Calculated properties

Compound & Symmetry & Method & Result & measured \\
\hline
CuGaTeS & Cc, No. 9 & Boltzmann equation in r2SCAN & share of the lattice thermal conductivity that is tunnelling between modes at 300 K by the Boltzmann equation in r2SCAN 0.98 %; ratio of the best direction's lattice thermal conductivity to the worst's at 300 K by the Boltzmann equation in r2SCAN 1.30; lattice thermal conductivity in its worst direction at 300 K by the Boltzmann equation in r2SCAN 7.03 W/(m K); mean width of the phonons, as a share of their frequency, at 300 K by the Boltzmann equation in r2SCAN 1.90 %; mean lattice thermal conductivity in r2SCAN at 300 K 8.12 W/(m K) & - \\
AlSiCN & P3m1 & Boltzmann equation in r2SCAN & share of the lattice thermal conductivity that is tunnelling between modes at 300 K by the Boltzmann equation in r2SCAN 0.02 %; ratio of the best direction's lattice thermal conductivity to the worst's at 300 K by the Boltzmann equation in r2SCAN 1.44; lattice thermal conductivity in its worst direction at 300 K by the Boltzmann equation in r2SCAN 231.84 W/(m K); mean width of the phonons, as a share of their frequency, at 300 K by the Boltzmann equation in r2SCAN 0.19 %; mean lattice thermal conductivity at 300 K by the Boltzmann equation in r2SCAN 300.16 W/(m K) & - \\
ScGe3Te6 & P2_1/m, No. 11 & Boltzmann equation in r2SCAN+rVV10 & share of the lattice thermal conductivity that is tunnelling between modes at 300 K by the Boltzmann equation in r2SCAN 13.00 %; mean width of the phonons, as a share of their frequency, at 300 K by the Boltzmann equation in r2SCAN 2.80 % & - \\
AgIn3P2Te2 & P-4m2, No. 115 & Boltzmann equation in r2SCAN+rVV10 & share of the lattice thermal conductivity that is tunnelling between modes at 300 K by the Boltzmann equation in r2SCAN 3.93 %; ratio of the best direction's lattice thermal conductivity to the worst's at 300 K by the Boltzmann equation in r2SCAN 2.48; lattice thermal conductivity in its worst direction at 300 K by the Boltzmann equation in r2SCAN 0.99 W/(m K); mean width of the phonons, as a share of their frequency, at 300 K by the Boltzmann equation in r2SCAN 3.48 %; mean lattice thermal conductivity in r2SCAN with dispersion forces at 300 K 1.97 W/(m K) & - \\
zinc-blende BeS & F-43m & Boltzmann equation in r2SCAN & share of the lattice thermal conductivity that is tunnelling between modes at 300 K by the Boltzmann equation in r2SCAN 0.50 %; ratio of the best direction's lattice thermal conductivity to the worst's at 300 K by the Boltzmann equation in r2SCAN 1.00; lattice thermal conductivity in its worst direction at 300 K by the Boltzmann equation in r2SCAN 149.84 W/(m K); mean width of the phonons, as a share of their frequency, at 300 K by the Boltzmann equation in r2SCAN 0.31 %; mean lattice thermal conductivity in r2SCAN at 300 K 150.0 W/(m K) & - \\
Sr2PrSbO6 & P2_1/c, No. 14 & Boltzmann equation in r2SCAN & share of the lattice thermal conductivity that is tunnelling between modes at 300 K by the Boltzmann equation in r2SCAN 16.81 %; ratio of the best direction's lattice thermal conductivity to the worst's at 300 K by the Boltzmann equation in r2SCAN 1.21; lattice thermal conductivity in its worst direction at 300 K by the Boltzmann equation in r2SCAN 2.29 W/(m K); mean width of the phonons, as a share of their frequency, at 300 K by the Boltzmann equation in r2SCAN 3.19 %; mean lattice thermal conductivity in r2SCAN at 300 K 2.48 W/(m K) & - \\
LiTl5O8 & F-43m & Boltzmann equation in r2SCAN & share of the lattice thermal conductivity that is tunnelling between modes at 300 K by the Boltzmann equation in r2SCAN 13.19 %; mean width of the phonons, as a share of their frequency, at 300 K by the Boltzmann equation in r2SCAN 3.94 % & - \\
AgZnInTe3 & Cm & Boltzmann equation in r2SCAN+rVV10 & share of the lattice thermal conductivity that is tunnelling between modes at 300 K by the Boltzmann equation in r2SCAN 2.86 %; ratio of the best direction's lattice thermal conductivity to the worst's at 300 K by the Boltzmann equation in r2SCAN 1.25; lattice thermal conductivity in its worst direction at 300 K by the Boltzmann equation in r2SCAN 2.16 W/(m K); mean width of the phonons, as a share of their frequency, at 300 K by the Boltzmann equation in r2SCAN 2.89 %; mean lattice thermal conductivity in r2SCAN with dispersion forces at 300 K 2.4 W/(m K) & - \\
monoclinic ZrO2 & - & Boltzmann equation in r2SCAN & share of the lattice thermal conductivity that is tunnelling between modes at 300 K by the Boltzmann equation in r2SCAN 4.36 %; ratio of the best direction's lattice thermal conductivity to the worst's at 300 K by the Boltzmann equation in r2SCAN 1.34; lattice thermal conductivity in its worst direction at 300 K by the Boltzmann equation in r2SCAN 8.69 W/(m K); mean width of the phonons, as a share of their frequency, at 300 K by the Boltzmann equation in r2SCAN 1.59 %; mean lattice thermal conductivity at 300 K by the Boltzmann equation in r2SCAN 10.26 W/(m K) & thermal conductivity 7.1 W/(m K) (monoclinic, ceramic, 298 K) \\
Al2BiAs & P-4m2, No. 115 & Boltzmann equation in r2SCAN+rVV10 & share of the lattice thermal conductivity that is tunnelling between modes at 300 K by the Boltzmann equation in r2SCAN 0.00 %; ratio of the best direction's lattice thermal conductivity to the worst's at 300 K by the Boltzmann equation in r2SCAN 1.43; lattice thermal conductivity in its worst direction at 300 K by the Boltzmann equation in r2SCAN 20.91 W/(m K); mean width of the phonons, as a share of their frequency, at 300 K by the Boltzmann equation in r2SCAN 0.30 %; mean lattice thermal conductivity in r2SCAN with dispersion forces at 300 K 26.9 W/(m K) & - \\
delta′-SrSiO3 & - & Boltzmann equation in r2SCAN & share of the lattice thermal conductivity that is tunnelling between modes at 300 K by the Boltzmann equation in r2SCAN 18.17 %; ratio of the lattice thermal conductivity in r2SCAN at 300 K in the best direction to that in the worst 1.32; lattice thermal conductivity in r2SCAN at 300 K in the worst direction 1.90 W/(m K); mean width of the phonons, as a share of their frequency, in r2SCAN at 300 K 2.4 %; mean lattice thermal conductivity at 300 K by the Boltzmann equation in r2SCAN 2.21 W/(m K) & - \\
ordered AuTe0.5S0.5 & Cm, No. 8 & Boltzmann equation in r2SCAN+rVV10 & share of the lattice thermal conductivity that is tunnelling between modes at 300 K by the Boltzmann equation in r2SCAN 0.41 %; mean width of the phonons, as a share of their frequency, at 300 K by the Boltzmann equation in r2SCAN 0.87 % & - \\
SnGe3O8 & P3221 & Boltzmann equation in r2SCAN & share of the lattice thermal conductivity that is tunnelling between modes at 300 K by the Boltzmann equation in r2SCAN 17.00 %; ratio of the best direction's lattice thermal conductivity to the worst's at 300 K by the Boltzmann equation in r2SCAN 2.21; lattice thermal conductivity in its worst direction at 300 K by the Boltzmann equation in r2SCAN 1.88 W/(m K); mean width of the phonons, as a share of their frequency, in r2SCAN at 300 K 2.0 %; mean lattice thermal conductivity in r2SCAN at 300 K 2.64 W/(m K) & - \\
ZrTe4 & P4/mcc, No. 124 & Boltzmann equation in r2SCAN & share of the lattice thermal conductivity that is tunnelling between modes at 300 K by the Boltzmann equation in r2SCAN 2.00 %; mean width of the phonons, as a share of their frequency, at 300 K by the Boltzmann equation in r2SCAN 1.40 % & - \\
BaZnCl4 & Pnna, No. 52 & Boltzmann equation in r2SCAN+rVV10 & share of the lattice thermal conductivity that is tunnelling between modes at 300 K by the Boltzmann equation in r2SCAN 31.07 %; ratio of the best direction's lattice thermal conductivity to the worst's at 300 K by the Boltzmann equation in r2SCAN 1.49; lattice thermal conductivity in its worst direction at 300 K by the Boltzmann equation in r2SCAN 0.49 W/(m K); mean width of the phonons, as a share of their frequency, at 300 K by the Boltzmann equation in r2SCAN 5.63 %; mean lattice thermal conductivity at 300 K by the Boltzmann equation in r2SCAN 0.63 W/(m K) & - \\
Sr2CaAlO4F & Fmmm, No. 69 & Boltzmann equation in r2SCAN & share of the lattice thermal conductivity that is tunnelling between modes at 300 K by the Boltzmann equation in r2SCAN 25.79 %; ratio of the best direction's lattice thermal conductivity to the worst's at 300 K by the Boltzmann equation in r2SCAN 1.05; lattice thermal conductivity in its worst direction at 300 K by the Boltzmann equation in r2SCAN 2.31 W/(m K); mean width of the phonons, as a share of their frequency, in r2SCAN at 300 K 4.1 %; mean lattice thermal conductivity at 300 K by the Boltzmann equation in r2SCAN 2.37 W/(m K) & - \\